Calculations on the P vacancy in gallium monophosphide (charge -2, spin 1/2, about C2 symmetry, nucleus: Ga with 3 P at 2.41 to 2.57 Å and 1 Ga at 2.84 Å, with the most spin, mean of 2 alike) with HSE06 (remark: this charge is never the stable one; the isotropic part lacks core polarization) yield a gallium-69 hyperfine parameter along the principal axis of weakest coupling of 1474 MHz, a gallium-69 hyperfine parameter along the principal axis of second-strongest coupling of 1486 MHz and a gallium-69 hyperfine parameter along the principal axis of strongest coupling of 1548 MHz.

Calculations on gaseous HfCp2(OH)2 (name: bis(cyclopentadienyl)dihydroxohafnium) with ωB97X-D3(BJ) yield a Hf Hirshfeld charge of 0.60 e, a Hirshfeld fragment charge of each Cp of -0.04 e and a Hirshfeld partial charge of each hydroxide ligand of -0.26 e.

With r²SCAN on r²SCAN+rVV10 geometries, we obtain for a Cl atom (in ClMoO2; bonded to Mo) of the adsorbed product of the step MoO2Cl2 → MoO2Cl* + Cl* on pristine Al(111) (0.91 nm⁻² coverage) (remark: not fully relaxed in its magnetic state; the product may have lower forms) a net Bader charge of the chlorine atom in the ground state of -0.56 e, a Bader charge of Cl with the core hole (hole charge included) of 0.01 e and an increase in the adsorbate's Bader electron population with the core hole (an overestimate of the charge transfer) of 0.70.

With r²SCAN+rVV10, we obtain for the reaction MoCl5 → MoCl4* + Cl* (dissociative adsorption) on bare (0001)-oriented α-Al2O3 substrate (1.37 nm² surface cell) (remark: not checked against measurements) an E_ads before reaction (negative = bound) of -3.12 eV and a reaction energy relative to the separated reactants, product at the best site found of -3.68 eV.